When Ca2Ag3Cl8 in C2/m is calculated with r2SCAN+rVV10, the net magnetization is 0.0 Bohr magnetons per atom. When C$_{26}$H$_{26}$Br$_2$CuN$_6$O$_2$S$_2$ in P-1 is calculated with r2SCAN+rVV10, the net magnetization is 0.0 Bohr magnetons per atom. We ran r2SCAN+U on RbPuCl$_5$ (rubidium plutonium chloride) in C2/c and found that its net magnetization is 0.6 Bohr magnetons per atom. When Fe2O(CO3)2 in P21/c is calculated with r2SCAN+U, the net magnetization is 0.0 Bohr magnetons per atom. When the Hf-Co-Au compound Hf$_4$CoAu in P4/mmm is calculated with r2SCAN, the net magnetization is 0.0 Bohr magnetons per atom. We ran r2SCAN+rVV10 on C$_{26}$H$_{22}$CuN$_8$O$_{12}$ in P-1 and found that its net magnetization is 0.0 Bohr magnetons per atom. We ran r2SCAN on Ac$_2$MgIrO$_6$ (actinium magnesium iridium oxide) in P2$_1$/c and found that its net magnetization is 0.1 Bohr magnetons per atom. We ran r2SCAN on MgTiPdIn in P4mm and found that its net magnetization is 0.3 Bohr magnetons per atom.